DFT results

Ag3O (P-31m, trigonal) / DFT (r2SCAN) / density: 9.24 g/cm³ / energy above competing phases: -15 meV/atom / cohesive energy: 2.98 eV/atom / states at Fermi level: 0.14 per eV per atom
Fe32Ge16Si16N (Immm), no spin / DFT (r2SCAN) / density: 8.01 g/cm³ / cohesive energy: 4.39 eV/atom / states at Fermi level: 0.216 per eV per atom
AlLi2Pd (F-43m, cubic) / DFT (r2SCAN) / density: 4.38 g/cm³ / energy above competing phases: 11 meV/atom / cohesive energy: 3.23 eV/atom / states at Fermi level: 0.35 per eV per atom
Al3GdPd2 (P6/mmm, hexagonal) / DFT (r2SCAN) / density: 7.08 g/cm³ / energy above competing phases: -37 meV/atom / cohesive energy: 4.71 eV/atom / states at Fermi level: 0.39 per eV per atom
B3MnNb (Cmcm, orthorhombic), NSP calculation / DFT (r2SCAN) / density: 6.83 g/cm³ / cohesive energy: 6.18 eV/atom / states at Fermi level: 0.378 per eV per atom
AgBiTe (C2/m, monoclinic) / r2SCAN+rVV10 / density: 8.31 g/cm³ / energy above competing phases: 101 meV/atom / cohesive energy: 2.79 eV/atom / states at Fermi level: 0.19 per eV per atom
Ni5Rh6 (P-1) / DFT (r2SCAN) / density: 10.97 g/cm³ / energy above competing phases: 34 meV/atom / cohesive energy: 5.05 eV/atom / states at Fermi level: 1.21 per eV per atom
Mg3O8P2-III / DFT (r2SCAN) / density: 3.09 g/cm³ / energy above competing phases: 15 meV/atom / cohesive energy: 5.50 eV/atom [measured: Mg3O8P2 (farringtonite, P21/c): density 2.76 g/cm³ (calculated from X-ray cell)]
BaCoNd2O5 (Immm, orthorhombic) / r2SCAN+U / density: 6.94 g/cm³ / energy above competing phases: -28 meV/atom
Pb2ZrTiO6 (P4mm) / DFT (r2SCAN) / density: 7.82 g/cm³ / energy above competing phases: 21 meV/atom / cohesive energy: 5.93 eV/atom
AsSSc2 (R-3m, rhombohedral) / DFT (PBEsol) / density: 4.43 g/cm³ / energy above competing phases: 7 meV/atom / states at Fermi level: 0.38 per eV per atom
Al2O7Si2 (C2/m, monoclinic) / DFT (r2SCAN) / density: 3.43 g/cm³ / energy above competing phases: 81 meV/atom / cohesive energy: 6.38 eV/atom [measured: Al2O7Si2 (metakaolinite): density 2.6 g/cm³ (298 K)]